DFT results

## the gas-phase ion-pair formation e⁻ + TaF3(OH) → TaF2(OH)⁺ + F⁻ + e⁻
B2GP-PLYP-D3(BJ)//ωB97X-D3(BJ) results
remark: not checked against measurements
minimum energy thermochemically required for the reaction at 0 K: 9.84 eV

## electron-induced heterolytic cleavage WF3 → WF2⁺ + F⁻ in the gas phase
r²SCAN-D4//ωB97X-D3(BJ) results
remark: not checked against measurements; a ground state's spin is unsure
minimum energy thermochemically required for the reaction at 0 K: 10.58 eV

## electron-induced heterolytic cleavage SiFBrI → SiFI⁺ + Br⁻ in the gas phase
B2GP-PLYP-D3(BJ)//ωB97X-D3(BJ) results
remark: not checked against measurements
minimum energy thermochemically required for the reaction at 0 K: 8.27 eV

## electron-induced cleavage of a free ZrF4(CO) molecule into neutral ZrF4, the CO⁺ fragment ion and 2 outgoing electrons
PBE0-D3(BJ)//ωB97X-D3(BJ) results
remark: not checked against measurements
minimum energy thermochemically required for the reaction at 0 K: 14.25 eV

## formation of C3H5⁻ (allyl anion) and neutral Mn by DEA to gaseous Mn(allyl)
ωB97M-V//ωB97X-D3(BJ) results
remark: not checked against measurements
minimum energy thermochemically required for the reaction at 0 K: 0.38 eV

## gas-phase dissociative ionization e⁻ + Ru(Me-amd)(CO)2 → Ru(CO)2 + Me-amd⁺ (rearranged) + 2 e⁻, Me-amd: N,N'-dimethylacetamidinato
B2GP-PLYP-D3(BJ)//ωB97X-D3(BJ) results
remark: not checked against measurements
minimum energy thermochemically required for the reaction at 0 K: 12.12 eV

## gas-phase ion-pair formation e⁻ + ZrCp(NMe2) → Zr(NMe2)⁺ (rearranged) + Cp⁻ + e⁻
ωB97M-V//ωB97X-D3(BJ) results
remark: not checked against measurements
minimum energy thermochemically required for the reaction at 0 K: 8.33 eV

## gas-phase ion-pair formation e⁻ + Ir(allyl)(CO)3 → Ir(CO)3⁻ + allyl⁺ + e⁻
ωB97M-V//ωB97X-D3(BJ) results
remark: not checked against measurements
minimum energy thermochemically required for the reaction at 0 K: 8.48 eV